First-principles data

At the r2SCAN+rVV10 on rescaled rev-vdW-DF2 geometries level, Sn substituting for one Si atom in the first atomic plane of the Si-terminated (10-11) surface of MoSi₂ in its hexagonal form (remark: the same calculation in rev-vdW-DF2 missed its lab check on pure metals) shows an energy change on replacing one silicon atom with tin (source: solid α-tin, sink: solid silicon) of -0.42 eV and a segregation energy relative to the equivalent site 4.5 Å below the surface (negative if this site is favored) of -2.53 eV.
According to r2SCAN ΔSCF on r2SCAN+rVV10 geometries, a Ti atom (bonded to 4 I, and to Si of the surface) of intact adsorbed TiI4 on bare Si(100) p(2×2) surface with tilted dimers (coverage 0.85 per nm²) (remark: not checked against measurements; at best metastable, as a reacted form is lower; less sure, as electrons probably drifted into a level that the hole pulls down; about the mean of a spin-split line; less sure for a transition metal in a compound) has a core-level Ti 2p3/2 binding-energy shift (relative to Ti bonded to 4 I in gaseous titanium tetraiodide) of -2.92 eV and a final-state (screening) part of the Ti 2p3/2 shift (relative to Ti bonded to 4 I in gaseous titanium tetraiodide) of -1.65 eV.
According to LDA, wurtzite ZnO doped with 25% Cd on the cation sites ((0001) film at 0% biaxial strain, one quasi-random Zn36Cd12O48 cell) (remark: not checked against measurements; the gap is narrow, which makes responses unsure) has a static dielectric constant perpendicular to c at fixed strain of 11.27 and an ε_∥(0) for E ∥ c at fixed strain of 11.80.
At the HSE06 on r2SCAN geometries level, InGaZnO4 (R3m) with Br on 2.78% of the O sites (1.4×10²¹ cm⁻³) (crystal with Ga and Zn in separate layers, periodic array of neutral dopants, site beside 1 Ga and 3 Zn, at the undoped r2SCAN lattice, site symmetry m, no spin-orbit coupling) (remark: not checked against measurements) shows a Fermi energy measured from the bottom of the conduction band in the dopant-free host with as many added electrons and a uniform neutralizing background of 1.374 eV.